With hybrid DFT (HSE06), we obtain for interstitial Al in α-Al2O3 (space group R-3c) (charge +2, spin 1/2, about C3 symmetry, nucleus: Al with 6 O at 1.91 to 1.99 Å and 1 Al at 2.25 Å, part of the defect, 2.25 Å from the atom with the most spin) (remark: this charge is never the stable one; the isotropic part lacks core polarization) an aluminum-27 A-tensor principal value closest to zero of 559 MHz, a principal ²⁷Al hyperfine coupling of second-largest magnitude of 559 MHz and a largest-magnitude principal value of the ²⁷Al hyperfine tensor of 644 MHz.